{"compound": "Ba2AsBr", "space_group": "R-3m", "method": "HSE06 hybrid DFT", "elastic constant C33 [GPa]": 35.34, "elastic constant C44 [GPa]": 14.08, "Poisson's ratio (Hill average)": 0.261, "longitudinal speed of sound in a polycrystal [km/s]": 3.147, "transverse speed of sound in a polycrystal [km/s]": 1.789, "elastic Debye temperature [K]": 174.6}